DFT results

Hf2InGe (space group P4/mmm); DFT-PBEsol; E_form -0.4 eV atom⁻¹
Ba2UCdO6 (space group Fm-3m); PBEsol+U (remark: doubtful); hole eff. mass (directional harmonic avg.) 1.157 mₑ
Ca3Bi3As2PS3 (space group Cm); DFT-PBEsol; E_form -0.9 eV atom⁻¹
Rb2PbGe2Te4 (space group C2/m); SevenNet-0 (machine-learned potential); E_form -0.5 eV atom⁻¹
Ga4AlP5 (space group I-4m2), at 1.5 GPa; DD-r2SCANH; photon energy at which the absorption coefficient reaches 10 μm⁻¹ 3.647 eV; reflectivity at 589 nm 26.25 %; real refractive index (589 nm) 3.101; k (589 nm) 0.000; k (193 nm) 2.977
MnFe11Co4Pd2Ni2 (space group I4mm), in the MnFe11Pt4Pd2Ni2 lattice; DFT-PBEsol; magnetic moment 2.1 μB per atom
C5H4N2O3S2 (space group P-1), at 1 GPa; r2SCAN+D3(BJ) (remark: without LO-TO splitting); maximum zone-center phonon frequency (no LO-TO splitting) 3548 cm-1
Pb3ZnSe2Te2 (space group R-3m); DFT-PBEsol; E_form -0.4 eV atom⁻¹
CsNa2TaSe3O (space group Cm), at 1 GPa; DFT (LDA); electron band mass 1.37 mₑ
Ir2HgGa (space group P4/mmm); DFT-r2SCAN; V/N 16 A^3/atom
MgCdZn4O6 (space group P3); vdW-DF-C09; hole eff. mass (directional harmonic avg.) 0.542 mₑ
TiAgCoCu (space group Pmmm); DFT (LDA); density of states within about 0.2 eV of the Fermi energy 0.952 states/eV per atom; average electron speed at the Fermi level 2.503 10⁵ m/s
rock-salt CdSe, under +3.6% shear between [110] and [001]; HSEsol; strain energy 2.883 meV/atom; tangential stress 1.151 GPa
Pb3Cd2S5 (space group I4/mmm), -0.75% biaxial strain in the (100) plane; HISS+SOC; computed band gap 0.8 eV
Ta2Co3NiSi4 (space group P-4m2); DFT (LDA) (remark: doubtful); bulk modulus B_0 240 GPa
K2CdPb (space group Cmcm); PBEsol+D3 (remark: doubtful: it includes the strain energy of another functional's geometry); E_form -0.2 eV atom⁻¹
PtO (space group P63mc); DFT-HSE06 (remark: doubtful: it includes the strain energy of another functional's geometry); ΔE relative to P42/m 754.9 meV/atom
CdSnCl6 (space group P312); MACE-MPA-0 (machine-learned potential); arithmetic mean of the Voigt and Reuss shear moduli 9.07 GPa; Young's modulus (Voigt–Reuss–Hill average) 23.76 GPa; C11 31.06 GPa; C12 14.15 GPa; C13 14.26 GPa; C33 42.23 GPa
ordered Mo0.75W0.25Te2 (space group Imm2), under uniaxial strain of -0.8% in the [100] direction; rev-vdW-DF2; V/N 25 A^3/atom
Ta6ON5 (space group I4/mmm); DFT-r2SCAN; density of states within about 0.4 eV of the Fermi energy 0.499 states/eV per atom
Mo3WO12 (space group Cm); GLLB-SC (remark: doubtful); electron band mass 1.02 mₑ
MgTiRh4Zn2 (space group P4/mmm); PET-OMAD-S (machine-learned potential) (remark: without LO-TO splitting); maximum zone-center phonon frequency (no LO-TO splitting) 324 cm-1
Ag4SF2 (space group I4/mmm); DFT (LDA); computed lowest direct bandgap 2.107 eV
ZrIrCuIn (space group F-43m); WC; E_form -0.4 eV atom⁻¹